Pd4S in P-421c; r2SCAN+rVV10, from the Fermi surface; mean plasma frequency 2.64 eV
NiZnSb (nickel zinc antimonide) in F4̄3m, no. 216; r2SCAN, for the best-conducting or the mean polarisation (remark: above a zero of ε1 at 1.66 eV that is too damped to count); energy of the lowest plasmon for the best-conducting or the mean polarisation 15.92 eV
BeSiP₂ in I4̄2d, no. 122; r²SCAN; mean mass of the heavier carrier 0.43 mₑ
AgSnCl₃ (silver tin chloride) in R3c, no. 161; r2SCAN+rVV10; volume 27.0 Å³/atom
PrPd₂Al₃ intermetallic in P6/mmm, no. 191, (202̄1)-oriented surface; r²SCAN; surface energy 1.52 J/m2
FeRuP₄ (iron ruthenium phosphide) in P2₁/c, no. 14; r²SCAN; density 5.70 g/cm³; energy above competing phases 29 meV/atom; cohesive energy 4.62 eV/atom
HgTiO3 in R3c; r2SCAN with independent particles and HSE06's gap; electronic permittivity by independent particles 6.24; Abbe number 14.0; spread of the onset of absorption between polarisations 0.08 eV; limiting solar efficiency of a film 500 nm thick 2.1 %; absorption coefficient at 589 nm 0.00 per μm
AlScCO in R3̄m, no. 166; PBE0; computed least direct gap 3.14 eV; density 3.59 g/cm³